First-principles data

r2SCAN+rVV10 gives a free-standing (101) film of 5 cation layers cut from tetragonal (P42/nmc) HfO2 (indexed on a 3.6 × 3.6 × 5.2 Å cell, with 1 × (3 O replaced by 2 N) on each face per 45 Å² cell) (remark: not checked against measurements; it may have no barrier to the lower form; only metastable; the k-mesh can miss a band edge) an ionisation energy (mean of both faces) of 5.83 eV, an electron affinity (mean of both faces) of 2.07 eV and a calculated band gap (counting any surface states) of 3.77 eV. r2SCAN+rVV10 predicts that a Pca2_1 Hf0.5Zr0.5O2 (001) slab in vacuum (4 cation layers) (alternating hafnium and zirconium planes, polar c axis, oxygen replaced with fluorine in a 1:2 ratio, 2 O replaced for every 26 Å² of each face, faces designated by the polarization as cut) (remark: not checked against measurements; the film left that phase as it relaxed, and what it became depends on the search; the k-mesh can miss a band edge) has an ionisation energy (polarization's positive face) of 7.85 eV, an ionisation energy (polarization's negative face) of 7.85 eV, an electron affinity (polarization's positive face) of 3.26 eV, an electron affinity (polarization's negative face) of 3.26 eV and a calculated band gap (counting any surface states) of 4.59 eV. HSE06 on r2SCAN+rVV10 geometries predicts that a substrate-free ZrO2 film 8 cation layers thick, cut parallel to the (011) plane of the monoclinic P21/c crystal (uncapped, biaxial strain: +1.5%) (remark: this method missed its lab check; the k-mesh can miss a band edge) has an ionisation energy (from the bulk band edge, mean of both faces) of 6.81 eV.